| Compound | Space group | Case | Method | Calculated E_gap [eV] |
|---|---|---|---|---|
| (11-20) Mg2CdZnTe4 surface | R3m, #160 | 6.7 Å slab | HISS | 2.98 |